Simulation summary

At the r²SCAN level, a neutral W monovacancy (VW) (next to 6 S) in WSTe (space group P-6m2, No. 187) (24-site supercell) (remark: doubtful: the moment doesn't fit the electron count, so bands are partly filled on this k-mesh) shows a cell spin magnetic moment of 1.388 Bohr magnetons and a largest single-site spin moment (m_max) of 0.114 Bohr magnetons.
At the vdW-DF-cx level, a Mn-on-Cu substitution (MnCu) in AgCu2PS4 (space group I-42m, No. 121) (1/8 substitution) shows a cell spin magnetic moment of 4 Bohr magnetons and a largest single-site spin moment (m_max) of 3.615 Bohr magnetons.
At the GGA-PBEsol level, a Si-on-Sb substitution (SiSb) in lithium thioantimonite (Li3SbS3) (space group R-3, No. 148) (1/4 substitution) shows a cell spin magnetic moment of 1 Bohr magnetons and a largest single-site spin moment (m_max) of 0.247 Bohr magnetons.
According to GGA-PBEsol, Mo substituting for Pb in galena (PbS) (space group Fm-3m) (1 in 16) (remark: doubtful: the moment doesn't fit the electron count, so bands are partly filled on this k-mesh) has a cell spin magnetic moment of 3.366 Bohr magnetons and a largest single-site spin moment (m_max) of 1.849 Bohr magnetons.
According to PBEsol+D3(BJ), a neutral S self-interstitial (S_i) in mercury indium sulfide (HgIn2S4) (space group I41/amd, No. 141) (28-site supercell) (remark: doubtful) has a cell spin magnetic moment of 0.110 Bohr magnetons and a largest single-site spin moment (m_max) of 0.031 Bohr magnetons.
At the r²SCAN level, Ti7FeIn4N4 (space group P-3m1) (middle pair) (remark: doubtful) shows a cell spin magnetic moment of 5.534 Bohr magnetons.
According to r²SCAN, a neutral Cs vacancy in Cs2ScCoBr6 (space group P-3m1) (30-atom cell) has a cell spin magnetic moment of 6.998 Bohr magnetons and a largest single-site spin moment (m_max) of 2.177 Bohr magnetons.
At the GGA-PBEsol level, a neutral O monovacancy (VO) (site 2 of 3) in Ba2LaRuO6 (space group P-1, No. 2) (30-site supercell) (remark: not the ground state) shows a cell spin magnetic moment of 7 Bohr magnetons and a largest single-site spin moment (m_max) of 1.340 Bohr magnetons.
At the SOGGA level, a P-on-O substitution (PO) in calcium stannate (CaSnO3) (space group R-3, No. 148) (1/24 substitution) shows a cell spin magnetic moment of 0.999 Bohr magnetons and a largest single-site spin moment (m_max) of 0.334 Bohr magnetons.
According to mTASK, a Fe-on-Sn substitution (FeSn) in Sn6SiO8 (space group I-4m2, No. 119) (1/12 substitution) has a cell spin magnetic moment of 4 Bohr magnetons and a largest single-site spin moment (m_max) of 3.678 Bohr magnetons.
According to PBEsol+D3, a neutral K monovacancy (VK) (12-fold site) in potassium carbonate (K2CO3) (space group P21/c, No. 14) (24-site supercell) has a cell spin magnetic moment of 1 Bohr magnetons and a largest single-site spin moment (m_max) of 0.131 Bohr magnetons.
According to SOGGA, a S-on-O substitution (SO) (next to 1 Co) in Sr4TiCoO8 (space group Cmmm, No. 65) (1/16 substitution) has a cell spin magnetic moment of 2.001 Bohr magnetons and a largest single-site spin moment (m_max) of 0.702 Bohr magnetons.
At the r²SCAN level, a neutral Cu vacancy in Ba2CuBiO6 (space group I4/mmm) (40-atom cell) (remark: doubtful: the moment doesn't fit the electron count, so bands are partly filled on this k-mesh) shows a cell spin magnetic moment of 2.745 Bohr magnetons and a largest single-site spin moment (m_max) of 0.386 Bohr magnetons.
At the r²SCAN level, a vanadium-on-Te substitution in beta-tellurium trioxide (1/8 substitution) shows a cell spin magnetic moment of 1 Bohr magnetons and a largest single-site spin moment (m_max) of 0.122 Bohr magnetons.
At the r²SCAN level, a neutral Mg-on-Mo antisite defect (MgMo) in Mg3MoO6 (space group R3, No. 146) (70-site supercell) shows a cell spin magnetic moment of 4 Bohr magnetons and a largest single-site spin moment (m_max) of 0.547 Bohr magnetons.
At the r²SCAN level, a neutral F monovacancy (VF) (site 3 of 4) in KHTeOF4 (space group P21, No. 4) (32-site supercell) shows a cell spin magnetic moment of 1 Bohr magnetons.
At the r²SCAN level, a Sc-on-Fe substitution (ScFe) in epsilon-iron monosilicide (space group P213, No. 198) (1/32 substitution) (remark: doubtful: the moment doesn't fit the electron count, so bands are partly filled on this k-mesh) shows a cell spin magnetic moment of 28.5 Bohr magnetons and a largest single-site spin moment (m_max) of 1.858 Bohr magnetons.
According to r²SCAN, a neutral O monovacancy (VO) (site 2 of 5) in Ca2CrPO7 (space group Cm, No. 8) (33-site supercell) has a cell spin magnetic moment of 3 Bohr magnetons and a largest single-site spin moment (m_max) of 0.847 Bohr magnetons.
At the r2SCAN+rVV10 level, a Fe-on-Ge substitution (FeGe) in Sr3Ga3Ge2TaO14 (space group P321, No. 150) (1/4 substitution) shows a cell spin magnetic moment of 4 Bohr magnetons and a largest single-site spin moment (m_max) of 2.984 Bohr magnetons.
At the PBEsol+SOC level, Zn substituting for Al in CaAl2B2O7 (space group R32) (1 in 8) shows a cell spin magnetic moment of 1 Bohr magnetons, a largest single-site spin moment (m_max) of 0.338 Bohr magnetons and a magnitude of the largest atomic orbital magnetic moment of 0.100 Bohr magnetons.
At the r²SCAN level, a Cl-on-S substitution (ClS) (next to 1 Re and 2 W) in a sheet of TaWReS6 (1/30 substitution) shows a cell spin magnetic moment of 1 Bohr magnetons and a largest single-site spin moment (m_max) of 0.611 Bohr magnetons.
At the PBEsol+SOC level, a neutral Se-on-Na antisite (site 2 of 2) in Na2BeGeSe4 (space group I-4) (32-atom cell) (remark: doubtful) shows a cell spin magnetic moment of 0.971 Bohr magnetons and a largest single-site spin moment (m_max) of 0.277 Bohr magnetons.
According to BEEF-vdW, an As-on-S substitution (AsS) in potassium hydrosulfide (KHS) (space group Cmcm, No. 63) (1/8 substitution) has a cell spin magnetic moment of 1 Bohr magnetons and a largest single-site spin moment (m_max) of 0.366 Bohr magnetons.
At the GGA-PBEsol level, a neutral N self-interstitial (N_i) in Ga7AlN5P3 (space group Pm, No. 6) (32-site supercell) (remark: doubtful: the moment doesn't fit the electron count, so bands are partly filled on this k-mesh) shows a cell spin magnetic moment of 0.503 Bohr magnetons and a largest single-site spin moment (m_max) of 0.172 Bohr magnetons.
According to r²SCAN, Sn substituting for Ta in monoclinic LaTaO4 (space group P21/c) (12.5% Sn) has a cell spin magnetic moment of 1 Bohr magnetons and a largest single-site spin moment (m_max) of 0.480 Bohr magnetons.
According to GGA-PBEsol, a Si-on-As substitution (SiAs) (site 1 of 2) in Cd2Ge2PAs3 (space group C2, No. 5) (1/12 substitution) (remark: doubtful: the moment doesn't fit the electron count, so bands are partly filled on this k-mesh) has a cell spin magnetic moment of 0.720 Bohr magnetons and a largest single-site spin moment (m_max) of 0.088 Bohr magnetons.
At the r²SCAN level, a neutral Cu monovacancy (VCu) in MgPdCuO4 (space group Imma, No. 74) (28-site supercell) (remark: doubtful: the moment doesn't fit the electron count, so bands are partly filled on this k-mesh) shows a cell spin magnetic moment of 1.5 Bohr magnetons and a largest single-site spin moment (m_max) of 0.745 Bohr magnetons.
According to GGA-PBEsol, a neutral Mg vacancy in MgZn2Te3 (space group Cmc21) (24-atom cell) (remark: doubtful: it relaxed to a cell whose proportions differ from the given one's by over 8%) has a cell spin magnetic moment of 0.247 Bohr magnetons and a largest single-site spin moment (m_max) of 0.064 Bohr magnetons.
At the r²SCAN level, a neutral Ga-on-As antisite in NaGaAs (space group C2/m) (36-atom cell) (remark: doubtful) shows a cell spin magnetic moment of 0.334 Bohr magnetons and a largest single-site spin moment (m_max) of 0.044 Bohr magnetons.
According to r2SCAN+rVV10, a Mg-on-Cr substitution (MgCr) in ScIn2CrO6 (space group R3, No. 146) (1/4 substitution) has a cell spin magnetic moment of 8 Bohr magnetons and a largest single-site spin moment (m_max) of 2.334 Bohr magnetons.
According to r²SCAN, Sn substituting for Cu in 3R beta-CuCNS (space group R3m) (1 in 8) has a cell spin magnetic moment of 1 Bohr magnetons.
At the r2SCAN+D4 level, a neutral Na monovacancy (VNa) in sodium tetrabromogallate (NaGaBr4) (space group Pnma, No. 62) (24-site supercell) shows a cell spin magnetic moment of 0.992 Bohr magnetons and a largest single-site spin moment (m_max) of 0.125 Bohr magnetons.